Computed values

Within DFT-PBEsol, a (111) slab of Fr2WBr6 (thickness: approx. 12 Å, indexing: ordered cell) is found to have a lattice constant a of 7.557 Å, an average nearest-neighbor distance of 2.791 Å and a distance between the outermost atomic planes of 9.082 Å.
TiTaSe$_{4}$ (space group C2/m) was studied in PET-OMAD-S (machine-learned potential), where its enthalpy of formation equals -0.76 eV/atom.
Within DFT-PBEsol, Ti$_{4}$GaC$_{2}$As (space group P$\bar{6}$m2) is found to have an elastic stiffness c33 of 281.2 GPa, an elastic stiffness c44 of 127.4 GPa, a Poisson's ratio ν$_{H}$ in the Hill approximation of 0.276, a polycrystalline P-wave velocity of 6.955 km s⁻¹, an isotropic aggregate V$_{S}$ of 3.869 km s⁻¹ and a Θ$_{D}$ (elastic) of 543.6 K.
the In$_{2}$AlAs$_{3}$(110) surface (space group Cmc2$_{1}$) (12.4 Å thick film) was studied in DFT-r2SCAN, where its surface energy equals 0.58 J m⁻².
Experimentally, SnSe2 (P-3m1) has an electron affinity of 5.18 eV (n-type). Within MS-PBEl, a sheet of SnSe2 (space group R-3m) (3 layers) is found to have a CBM depth below vacuum of 5.23 eV.
Ti incorporated on the Nb sublattice ($\mathrm{Ti_{Nb}}$) (next to 3 S and 3 Se) in Li$_{2}$Nb$_{2}$Se$_{3}$S (space group P3m1) (on 1 of 8 sublattice sites) was studied in DFT-HSE06 (remark: doubtful: it includes the strain energy of another functional's geometry), where its energy of substitution equals -0.15 eV.
Within DFT-r2SCAN, La$_{3}$Rh$_{18}$GaSi$_{11}$ (space group C2) is found to have a density of electronic states g(E) within roughly 0.4 eV on either side of the Fermi level of 0.351 states/eV per atom.
SnGe$_{4}$Si (space group P1) was studied in MGGAC, where its density of electronic states g(E) within roughly 0.4 eV on either side of the Fermi level equals 0.006 states/eV per atom.
Ga$_{7}$AlTe$_{3}$Se$_{5}$ (space group P3m1) was studied in MACE-MPA-0+D3(BJ) (machine-learned potential), where its Voigt–Reuss–Hill shear modulus equals 18.90 GPa, its VRH Young's modulus equals 47.82 GPa, its elastic stiffness c11 equals 74.33 GPa, its elastic stiffness c12 equals 22.51 GPa, its elastic stiffness c13 equals 17.56 GPa and its elastic stiffness c33 equals 48.75 GPa.
Within DFT-HSE06, Ca$_{3}$Hg$_{2}$AsP$_{3}$ (space group Cm) is found to have an average volume per atom of 22.8 Å³/atom.
Ni5SiS2 (space group I4/mmm) was studied in rev-vdW-DF2, where its average volume per atom equals 13.2 Å³/atom.
the GaAl$_{4}$PAs$_{4}$(100) surface (space group Imm2) (8.0 Å thick film) was studied in HLE17, where its IP equals 6.71 eV.